Relaxed structures from a DFT study of SiH3SiH2 adsorbed on Si-terminated Mo3Si(110) precovered with 7.4 Br per nm²

They can include metastable forms and reference structures, such as a clean host or a free molecule. Learned potentials proposed many of the starting structures, and made any amorphous part.

A slab (Br10H5Mo48Si26), relaxed in rev-vdW-DF2 with the first 32 atoms held:
89
Lattice="11.9807 0 0 -3.9936 11.2955 0 0 0 25" pbc="T T F"
Si 5.99 0 6
Si 9.984 1.412 6
Si 1.997 2.824 6
Si 5.99 4.236 6
Si -1.997 5.648 6
Si 1.997 7.06 6
Si 5.99 8.472 6
Si -1.997 9.884 6
Mo 0.499 0.706 6.865
Mo 3.494 0.706 6.865
Mo -0.499 3.53 6.865
Mo 8.486 3.53 6.865
Mo 4.493 6.354 6.865
Mo 7.488 6.354 6.865
Mo 0.499 9.178 6.865
Mo 3.494 9.178 6.865
Mo 7.987 0.706 7.729
Mo 5.99 2.118 7.729
Mo 3.994 3.53 7.729
Mo 1.997 4.942 7.729
Mo 0 6.354 7.729
Mo -1.997 7.766 7.729
Mo 7.987 9.178 7.729
Mo 5.99 10.589 7.729
Mo 1.498 2.118 8.594
Mo 10.483 2.118 8.594
Mo 6.489 4.942 8.594
Mo 9.485 4.942 8.594
Mo 2.496 7.766 8.594
Mo 5.491 7.766 8.594
Mo -1.498 10.589 8.594
Mo 1.498 10.589 8.594
Si 4.001 1.407 9.41
Si 7.97 2.807 9.432
Si 3.985 5.635 9.43
Si 8.001 7.063 9.422
Si -0.018 8.477 9.417
Si -3.971 11.289 9.425
Si -0.007 4.249 9.456
Si 3.996 9.897 9.456
Mo 9.445 0.656 10.342
Mo 5.447 3.459 10.311
Mo 2.529 3.597 10.316
Mo 1.45 6.3 10.332
Mo 6.549 9.258 10.319
Mo 6.547 0.767 10.378
Mo -1.451 6.448 10.354
Mo -2.562 9.063 10.386
Mo 2.012 0.742 11.107
Mo 0.006 2.125 11.147
Mo 9.975 3.486 11.11
Mo 7.983 4.934 11.124
Mo 5.985 6.364 11.088
Mo 3.967 7.756 11.097
Mo 1.985 9.143 11.143
Mo -0.003 10.583 11.097
Mo 3.547 5.071 12.041
Mo 7.59 10.781 12.015
Mo 4.383 2.006 12.06
Mo 0.467 4.831 12.068
Mo -0.337 7.988 12.124
Mo 4.422 10.505 12.087
Mo 7.626 2.316 12.152
Mo 8.273 7.475 12.207
Si 5.977 4.232 12.68
Si 9.979 5.603 12.659
Si 5.954 8.456 12.654
Si -1.972 9.924 12.674
Si 2.056 11.255 12.744
Si 2.025 2.897 12.848
Si 10.001 1.397 12.863
Si 2.024 7.017 12.861
H 4.407 2.207 13.936
Si 4.753 0.745 14.518
Br -0.801 4.966 14.54
Br 4.798 5.135 14.504
Br -3.335 10.632 14.467
H 3.441 0.046 14.587
Br -0.586 8.476 14.616
Br 5.063 9.454 14.579
Br 7.444 2.864 14.667
Br 8.087 7.173 14.728
Br 10.357 1.553 15.143
Br 2.358 7.232 15.143
Br 1.882 2.707 15.161
Si 5.553 1.054 16.712
H 6.956 0.569 16.83
H 5.424 2.469 17.155
H 4.653 0.184 17.532

A slab (Br10H5Mo48Si26), relaxed in rev-vdW-DF2 with the first 32 atoms held:
89
Lattice="11.9807 0 0 -3.9936 11.2955 0 0 0 25" pbc="T T F"
Si 5.99 0 6
Si 9.984 1.412 6
Si 1.997 2.824 6
Si 5.99 4.236 6
Si -1.997 5.648 6
Si 1.997 7.06 6
Si 5.99 8.472 6
Si -1.997 9.884 6
Mo 0.499 0.706 6.865
Mo 3.494 0.706 6.865
Mo -0.499 3.53 6.865
Mo 8.486 3.53 6.865
Mo 4.493 6.354 6.865
Mo 7.488 6.354 6.865
Mo 0.499 9.178 6.865
Mo 3.494 9.178 6.865
Mo 7.987 0.706 7.729
Mo 5.99 2.118 7.729
Mo 3.994 3.53 7.729
Mo 1.997 4.942 7.729
Mo 0 6.354 7.729
Mo -1.997 7.766 7.729
Mo 7.987 9.178 7.729
Mo 5.99 10.589 7.729
Mo 1.498 2.118 8.594
Mo 10.483 2.118 8.594
Mo 6.489 4.942 8.594
Mo 9.485 4.942 8.594
Mo 2.496 7.766 8.594
Mo 5.491 7.766 8.594
Mo -1.498 10.589 8.594
Mo 1.498 10.589 8.594
Si 3.991 1.409 9.438
Si 7.983 2.82 9.415
Si -0.006 4.239 9.44
Si 3.981 5.66 9.447
Si 8.005 7.053 9.416
Si 0.009 8.462 9.424
Si 3.99 9.906 9.439
Si 7.988 11.288 9.45
Mo 9.45 0.649 10.328
Mo 6.523 0.793 10.315
Mo 5.413 3.47 10.294
Mo 2.547 3.601 10.319
Mo -2.542 9.09 10.321
Mo 6.528 9.24 10.324
Mo 1.418 6.258 10.368
Mo -1.397 6.448 10.373
Mo 2.005 0.726 11.113
Mo 9.99 3.517 11.137
Mo 7.975 4.936 11.056
Mo 5.984 6.363 11.143
Mo 4.018 7.786 11.105
Mo 1.995 9.174 11.115
Mo -0.008 10.583 11.136
Mo 0.006 2.119 11.169
Mo 7.626 2.284 12.037
Mo 8.317 7.61 12.018
Mo 3.602 5.032 12.098
Mo 4.429 10.467 12.064
Mo 7.528 10.702 12.064
Mo 4.43 2.003 12.237
Mo 0.321 4.703 12.204
Mo -0.303 8.032 12.228
Si 5.998 0.06 12.686
Si 2.045 2.827 12.748
Si 5.959 4.181 12.683
Si 9.928 5.627 12.656
Si 2.045 7.081 12.668
Si -2.021 9.892 12.662
Si 9.955 1.344 12.858
Si 5.992 8.528 12.851
H 4.681 2.766 13.797
Br 7.313 3.343 14.544
Br 8.788 6.606 14.483
Br 3.071 6.104 14.556
Br -3.257 10.434 14.575
Br 3.167 10.489 14.572
Si 4.083 1.288 14.688
Br -0.093 4.736 14.697
Br -0.121 8.272 14.752
H -0.4 11.166 14.754
Br 10.191 1.579 15.136
Br 5.819 8.231 15.139
Br 2.087 2.421 15.341
Si 5.174 1.741 16.734
H 6.561 1.218 16.875
H 5.144 3.212 16.98
H 4.29 1.069 17.738

A slab (Br10H5Mo48Si26), relaxed in rev-vdW-DF2 with the first 32 atoms held:
89
Lattice="11.9807 0 0 -3.9936 11.2955 0 0 0 25" pbc="T T F"
Si 5.99 0 6
Si 9.984 1.412 6
Si 1.997 2.824 6
Si 5.99 4.236 6
Si -1.997 5.648 6
Si 1.997 7.06 6
Si 5.99 8.472 6
Si -1.997 9.884 6
Mo 0.499 0.706 6.865
Mo 3.494 0.706 6.865
Mo -0.499 3.53 6.865
Mo 8.486 3.53 6.865
Mo 4.493 6.354 6.865
Mo 7.488 6.354 6.865
Mo 0.499 9.178 6.865
Mo 3.494 9.178 6.865
Mo 7.987 0.706 7.729
Mo 5.99 2.118 7.729
Mo 3.994 3.53 7.729
Mo 1.997 4.942 7.729
Mo 0 6.354 7.729
Mo -1.997 7.766 7.729
Mo 7.987 9.178 7.729
Mo 5.99 10.589 7.729
Mo 1.498 2.118 8.594
Mo 10.483 2.118 8.594
Mo 6.489 4.942 8.594
Mo 9.485 4.942 8.594
Mo 2.496 7.766 8.594
Mo 5.491 7.766 8.594
Mo -1.498 10.589 8.594
Mo 1.498 10.589 8.594
Si 11.961 0.012 9.432
Si 3.991 1.414 9.398
Si 0.018 4.245 9.447
Si 3.976 5.632 9.426
Si 7.979 7.072 9.416
Si -0.008 8.453 9.439
Si 3.997 9.879 9.43
Si 8.002 2.827 9.459
Mo 6.562 0.78 10.322
Mo 5.465 3.442 10.298
Mo -1.449 6.403 10.341
Mo -2.566 9.106 10.304
Mo 6.529 9.301 10.348
Mo 9.404 0.635 10.362
Mo 2.53 3.591 10.351
Mo 1.45 6.271 10.369
Mo 1.994 0.695 11.119
Mo 10.002 3.575 11.129
Mo 8.008 4.95 11.134
Mo 5.982 6.343 11.052
Mo 3.979 7.749 11.132
Mo 1.996 9.159 11.13
Mo 0.005 10.594 11.072
Mo 0.017 2.13 11.151
Mo 4.413 1.974 12.033
Mo 8.389 7.613 12.015
Mo -0.407 7.856 12.049
Mo 3.589 5.09 12.059
Mo 0.386 4.76 12.225
Mo 4.348 10.372 12.195
Mo 7.673 10.811 12.21
Mo 7.451 2.232 12.264
Si 10.037 1.403 12.649
Si 5.954 8.444 12.639
Si 6.001 4.278 12.672
Si -1.98 9.86 12.669
Si 1.967 11.218 12.69
Si 2.03 2.741 12.821
Si 1.987 7.059 12.837
Si 9.952 5.692 12.86
H 4.362 2.077 13.883
Si 5.927 1.821 14.184
H 5.739 0.098 14.336
Br 7.087 7.661 14.481
Br 9.153 2.3 14.562
Br 4.63 4.966 14.601
Br -0.921 9.064 14.596
Br 0.446 4.667 14.702
Br 4.324 10.262 14.71
Br 7.7 10.957 14.718
Br 2.155 1.972 15.023
Br 9.405 5.599 15.142
Br 2.266 7.541 15.062
Si 6.03 2.211 16.514
H 6.802 3.473 16.697
H 4.647 2.33 17.049
H 6.754 1.054 17.109

A slab (Br10H5Mo48Si26), relaxed in rev-vdW-DF2 with the first 32 atoms held:
89
Lattice="11.9807 0 0 -3.9936 11.2955 0 0 0 25" pbc="T T F"
Si 5.99 0 6
Si 9.984 1.412 6
Si 1.997 2.824 6
Si 5.99 4.236 6
Si -1.997 5.648 6
Si 1.997 7.06 6
Si 5.99 8.472 6
Si -1.997 9.884 6
Mo 0.499 0.706 6.865
Mo 3.494 0.706 6.865
Mo -0.499 3.53 6.865
Mo 8.486 3.53 6.865
Mo 4.493 6.354 6.865
Mo 7.488 6.354 6.865
Mo 0.499 9.178 6.865
Mo 3.494 9.178 6.865
Mo 7.987 0.706 7.729
Mo 5.99 2.118 7.729
Mo 3.994 3.53 7.729
Mo 1.997 4.942 7.729
Mo 0 6.354 7.729
Mo -1.997 7.766 7.729
Mo 7.987 9.178 7.729
Mo 5.99 10.589 7.729
Mo 1.498 2.118 8.594
Mo 10.483 2.118 8.594
Mo 6.489 4.942 8.594
Mo 9.485 4.942 8.594
Mo 2.496 7.766 8.594
Mo 5.491 7.766 8.594
Mo -1.498 10.589 8.594
Mo 1.498 10.589 8.594
Si 3.982 1.416 9.406
Si 7.985 2.813 9.418
Si 0.004 4.229 9.435
Si 7.998 7.058 9.416
Si 0.008 8.455 9.419
Si 4.008 9.906 9.441
Si 7.977 11.289 9.447
Si 3.972 5.644 9.453
Mo 6.548 0.783 10.333
Mo 5.409 3.476 10.289
Mo -1.411 6.435 10.345
Mo -2.556 9.095 10.318
Mo 6.514 9.23 10.341
Mo 9.449 0.636 10.362
Mo 2.542 3.615 10.385
Mo 1.457 6.251 10.351
Mo 1.993 0.712 11.104
Mo 9.986 3.509 11.131
Mo 7.982 4.934 11.056
Mo 5.98 6.346 11.139
Mo 2.012 9.195 11.079
Mo -0.005 10.594 11.082
Mo 0.009 2.117 11.16
Mo 4.012 7.774 11.16
Mo 4.381 2.006 12.04
Mo 7.628 2.278 12.034
Mo 8.357 7.595 12.015
Mo -0.37 8.029 12.069
Mo 7.542 10.691 12.075
Mo 0.365 4.737 12.168
Mo 4.402 10.403 12.177
Mo 3.619 5.133 12.274
Si 9.961 5.607 12.64
Si 5.974 4.209 12.652
Si 2.016 7.098 12.675
Si -2.007 9.877 12.68
Si 2.049 11.286 12.695
Si 10.002 1.393 12.847
Si 1.993 2.742 12.844
Si 6.023 8.441 12.864
H 4.32 2.121 13.912
Si 4.771 0.7 14.51
Br 7.147 3.362 14.544
Br 9.015 6.628 14.52
Br 0.851 8.08 14.523
Br -3.37 10.327 14.588
H -0.392 11.072 14.584
Br 0.071 4.826 14.652
Br 3.974 10.413 14.703
Br 3.66 5.178 14.786
Br 10.223 1.784 15.087
Br 1.9 2.188 15.106
Br 5.927 7.809 15.074
Si 5.44 1.3 16.692
H 6.913 1.227 16.885
H 4.921 2.656 17.026
H 4.768 0.275 17.55

A slab (Br10H5Mo48Si26), relaxed in rev-vdW-DF2 with the first 32 atoms held:
89
Lattice="11.9807 0 0 -3.9936 11.2955 0 0 0 25" pbc="T T F"
Si 5.99 0 6
Si 9.984 1.412 6
Si 1.997 2.824 6
Si 5.99 4.236 6
Si -1.997 5.648 6
Si 1.997 7.06 6
Si 5.99 8.472 6
Si -1.997 9.884 6
Mo 0.499 0.706 6.865
Mo 3.494 0.706 6.865
Mo -0.499 3.53 6.865
Mo 8.486 3.53 6.865
Mo 4.493 6.354 6.865
Mo 7.488 6.354 6.865
Mo 0.499 9.178 6.865
Mo 3.494 9.178 6.865
Mo 7.987 0.706 7.729
Mo 5.99 2.118 7.729
Mo 3.994 3.53 7.729
Mo 1.997 4.942 7.729
Mo 0 6.354 7.729
Mo -1.997 7.766 7.729
Mo 7.987 9.178 7.729
Mo 5.99 10.589 7.729
Mo 1.498 2.118 8.594
Mo 10.483 2.118 8.594
Mo 6.489 4.942 8.594
Mo 9.485 4.942 8.594
Mo 2.496 7.766 8.594
Mo 5.491 7.766 8.594
Mo -1.498 10.589 8.594
Mo 1.498 10.589 8.594
Si 4.006 1.397 9.426
Si 7.97 2.811 9.419
Si -0.004 4.241 9.412
Si 8.015 7.08 9.435
Si -0.015 8.466 9.413
Si 3.979 9.897 9.408
Si 3.999 5.633 9.459
Si 7.988 11.287 9.457
Mo 9.423 0.622 10.322
Mo 5.438 3.444 10.339
Mo 2.544 3.584 10.34
Mo 1.469 6.262 10.296
Mo 6.532 9.233 10.338
Mo 6.547 0.814 10.401
Mo -1.451 6.432 10.351
Mo -2.549 9.123 10.41
Mo 0.028 2.124 11.098
Mo 9.979 3.513 11.079
Mo 7.981 4.939 11.116
Mo 6.006 6.398 11.112
Mo 4.011 7.776 11.133
Mo 1.995 9.164 11.071
Mo -0.014 10.575 11.118
Mo 2 0.723 11.155
Mo 0.423 4.768 12.011
Mo -0.354 7.947 12.036
Mo 4.378 10.38 12.023
Mo 4.322 1.929 12.084
Mo 3.548 5.062 12.107
Mo 7.549 10.66 12.078
Mo 7.673 2.4 12.198
Mo 8.339 7.569 12.152
Si 10 1.441 12.633
Si 5.991 4.277 12.656
Si 9.951 5.613 12.689
Si 2.018 6.982 12.668
Si 1.938 11.25 12.707
Si -1.992 9.863 12.834
Si 1.991 2.873 12.857
Si 5.997 8.494 12.871
Br -0.784 4.668 14.446
Br 0.754 7.823 14.524
Br 3.359 10.448 14.47
Br 10.861 0.537 14.576
Br 4.593 1.212 14.572
Br 4.8 4.844 14.572
Br 7.84 2.654 14.725
Br 8.627 6.925 14.652
Br 5.61 8.219 15.144
Br 1.784 2.879 15.178
Si -2.223 10.118 15.215
H 1.8 0.302 15.386
H 8.373 9.66 15.541
H 0.515 9.844 16.928
Si -0.883 9.326 16.977
H -0.876 7.845 17.15
H -1.57 9.934 18.163

A slab (Br10Mo48Si24), relaxed in rev-vdW-DF2 with the first 32 atoms held:
82
Lattice="11.9807 0 0 -3.9936 11.2955 0 0 0 25" pbc="T T F"
Si 5.99 0 6
Si 9.984 1.412 6
Si 1.997 2.824 6
Si 5.99 4.236 6
Si -1.997 5.648 6
Si 1.997 7.06 6
Si 5.99 8.472 6
Si -1.997 9.884 6
Mo 0.499 0.706 6.865
Mo 3.494 0.706 6.865
Mo -0.499 3.53 6.865
Mo 8.486 3.53 6.865
Mo 4.493 6.354 6.865
Mo 7.488 6.354 6.865
Mo 0.499 9.178 6.865
Mo 3.494 9.178 6.865
Mo 7.987 0.706 7.729
Mo 5.99 2.118 7.729
Mo 3.994 3.53 7.729
Mo 1.997 4.942 7.729
Mo 0 6.354 7.729
Mo -1.997 7.766 7.729
Mo 7.987 9.178 7.729
Mo 5.99 10.589 7.729
Mo 1.498 2.118 8.594
Mo 10.483 2.118 8.594
Mo 6.489 4.942 8.594
Mo 9.485 4.942 8.594
Mo 2.496 7.766 8.594
Mo 5.491 7.766 8.594
Mo -1.498 10.589 8.594
Mo 1.498 10.589 8.594
Si 4.002 1.419 9.41
Si 7.976 2.828 9.431
Si 4.004 5.635 9.422
Si 8.003 7.07 9.428
Si -0.018 8.482 9.42
Si -3.985 11.288 9.412
Si -0.004 4.248 9.466
Si 4.004 9.9 9.454
Mo 6.556 0.797 10.324
Mo 2.531 3.616 10.307
Mo 1.458 6.29 10.337
Mo -1.444 6.431 10.341
Mo 6.55 9.267 10.328
Mo 9.428 0.658 10.351
Mo 5.448 3.43 10.352
Mo -2.563 9.075 10.405
Mo 1.997 0.716 11.082
Mo -0.012 2.117 11.14
Mo 9.963 3.485 11.129
Mo 7.987 4.932 11.146
Mo 5.997 6.375 11.088
Mo 3.975 7.761 11.094
Mo 2.007 9.164 11.124
Mo 0.016 10.61 11.094
Mo 3.564 5.108 12.035
Mo -0.307 7.948 12.041
Mo 7.606 10.81 12.035
Mo 4.349 1.883 12.072
Mo 0.468 4.834 12.125
Mo 4.397 10.517 12.108
Mo 7.576 2.284 12.214
Mo 8.3 7.496 12.209
Si 6.043 0.036 12.675
Si 1.994 2.896 12.704
Si 5.999 4.265 12.667
Si 9.992 5.609 12.665
Si 5.964 8.462 12.652
Si -1.945 9.926 12.722
Si 9.988 1.422 12.868
Si 2.021 7.031 12.852
Br 4.836 5.147 14.49
Br -0.557 8.881 14.506
Br -3.431 10.745 14.484
Br 3.274 1.983 14.564
Br -0.743 5.161 14.588
Br 5.08 9.469 14.58
Br 8.174 7.264 14.738
Br 7.155 2.42 14.75
Br 10.412 1.79 15.108
Br 2.291 7.299 15.138
